First-principles data

CsLi2BrCl2 (#63) by HSE06 => calculated minimum direct energy gap 6.42 eV, calculated energy gap including spin-orbit interaction 6.36 eV
CeSi2P6 (Cmc21) by HSE06 => calculated minimum direct energy gap 1.44 eV
K2NiF4-type K2MgF4 by HSE06 => calculated minimum direct energy gap 8.99 eV, calculated energy gap including spin-orbit interaction 8.83 eV
C15H15NO3S (#2) by HSE06 => calculated minimum direct energy gap 4.77 eV, calculated energy gap including spin-orbit interaction 4.77 eV
HfSiTe4 (Cmc21) by HSE06 => calculated minimum direct energy gap 0.90 eV, calculated energy gap including spin-orbit interaction 0.74 eV, calculated smallest direct gap including spin–orbit coupling (SOC) 0.80 eV
AgCu2VSe4 (#111) by HSE06 => calculated minimum direct energy gap 1.94 eV, calculated energy gap including spin-orbit interaction 1.60 eV
Rb2UOCl5 (I4mm) by HSE06 => calculated minimum direct energy gap 3.69 eV
Rb2K2ZnBi2 (#166) by HSE06 => calculated minimum direct energy gap 1.07 eV, calculated energy gap including spin-orbit interaction 0.59 eV, calculated smallest direct gap including spin–orbit coupling (SOC) 0.59 eV